We ran PBEsol at r2SCAN's lattice on Te on Si's site next to interstitial O in diamond cubic Si [Fd-3m] (charge +2, C1 but nearly Cs symmetry) and found that its O–Si separation averaged over 2 neighbours of the defect's oxygen atom (64-site supercell, single-k-point sampling) is 1.634 Å.